Computed values

| Crystal | Space group | System | Theory | Remark | Calculated band gap [eV] |
|---|---|---|---|---|---|
| orthorhombic InGa3AsSb3 | Amm2, no. 38 | at the lattice parameters of InAl3AsSb3 | Hartree-Fock | doubtful | 5.8 |
| monoclinic MoWCoNi2Si4 | C2, no. 5 | C2 configuration, 100% heteroatomic pairs | HSEsol+SOC | - | 0.0 |
| trigonal HfRuBr6 | P-31m, no. 162 | at the lattice parameters of HfRuI6 | DFT-HSE06 | - | 2.7 |
| tetragonal Zn5Se4Te | I4/mmm, no. 139 | - | DFT-HSE06 | - | 0.0 |
| tetragonal Zr3SiO8 | I-42m, no. 121 | - | DD-RSH-CAM | - | 7.0 |
| monoclinic Sc6As4TeS | C2/m, no. 12 | under uniaxial strain of +2% in the [001] direction | DFT-HSE06 | - | 0.0 |
| orthorhombic In3GaAs3Sb | Amm2, no. 38 | - | r²SCAN+SOC | - | 0.0 |
| orthorhombic oxygen | Cmme, no. 67 | - | r²SCAN+D3(BJ)+SOC | - | 1.1 |
| rhombohedral CsRbBr2Cl4 | R-3m, no. 166 | - | DFT-HSE06 | - | 3.8 |
| monoclinic LaMnRuP2 | C2, no. 5 | - | DFT-HSE06 | - | 0.0 |
| monoclinic Ge6Se5Te | C2/m, no. 12 | under an applied pressure of 2 GPa | M11-L | - | 0.8 |
| rhombohedral InGa3BP5 | R3m, no. 160 | -2.25% (11-20) biaxial strain, out-of-plane dimension fixed | GW (G0W0 from r²SCAN) | - | 0.8 |